Calculated properties

compound  space group  system  theory  result
cubic SrTiO3  -  uniaxial strain ε = +2% along [110]  rSCAN  energy relative to the unstrained cell 4.070 meV/atom; uniaxial stress, positive in tension 5.873 GPa
ordered PbS0.2Te0.8  I4/mmm, No. 139  uniaxial strain ε = +3% along [100]  GFN1-xTB (tight binding)  energy relative to the unstrained cell 2.601 meV/atom; uniaxial stress, positive in tension 1.198 GPa
YScTa2O8  P2, No. 3  (001) biaxial strain, ε = +1.5%  SevenNet-0 (machine-learned potential)  energy relative to the unstrained cell 4.122 meV/atom; mean in-plane stress, positive in tension 3.433 GPa
Sc3InN4  C2/m  +2% biaxial strain in the (001) plane  DFT-LDA  energy relative to the unstrained cell 11.58 meV/atom; mean in-plane stress, positive in tension 7.859 GPa